Simulation summary

Hg3WN4 (space group I-42m); r2SCAN (remark: doubtful: the gap is so narrow that the bands may be crossed or inverted); calculated smallest direct gap 0.721 eV
rhombohedral CsRbSn2O3 (space group R-3m, rhombohedral); BEEF-vdW; onset of strong absorption (10 per μm) 2.633 eV; reflectance at 589 nm 17.06 %; refractive index at 589 nm 2.371; extinction coefficient at 589 nm 0.266; refractive index at 193 nm 1.546; extinction coefficient at 193 nm 0.805
tetragonal BaLaPt (space group P4/nmm, tetragonal), fixed BaCaPt cell; r2SCAN (remark: doubtful); density of states within about 0.2 eV of the Fermi level 1.016 states/eV per atom
orthorhombic BaP2O4H4 (space group Ccce, orthorhombic), +0.5% [001] uniaxial strain; DD-r2SCANH; calculated band gap 8.32 eV
monoclinic VSnSe2Te2 (space group P2/m, monoclinic); r2SCAN+D3(BJ) (remark: not the ground state; doubtful: it relaxed to a cell whose proportions differ from the given one's by over 8%); lowest optical phonon at the zone centre (negative if imaginary) 54.51 cm⁻¹
tetragonal CaSnTe2 (space group P4/mmm, tetragonal); vdW-DF-cx (remark: without LO-TO splitting); top optical phonon 163 cm⁻¹
monoclinic RuFeP4 (space group P2/m, monoclinic), +1% (001) biaxial strain; B1WC; calculated smallest direct gap 1.698 eV
trigonal NbSn4S6Se4 (space group P3m1, trigonal), under +1.2% shear between [11-20] and [1-100]; rVV10; density of states within about 0.4 eV of the Fermi level 0.230 states/eV per atom; energy relative to the unstrained cell 0.437 meV/atom; shear stress 0.481 GPa
rhombohedral GaAl3P3Sb (space group R3m, rhombohedral); r2SCAN; transverse speed of sound in a polycrystal 3.708 km/s; elastic Debye temperature 434.3 K
rhombohedral MgCd2Zn4Te7 (space group R3m, rhombohedral), +0.75% (0001) biaxial strain; PBEsol; mean electron mass 0.08 electron masses
V4CrRu (space group P4/mmm); MACE-MPA-0 (machine-learned potential); energy of formation -0.22 eV per atom
cubic Rb2InBiBr6 (space group Fm-3m, cubic); PBEsol; median energy of the optical transitions 2.140 eV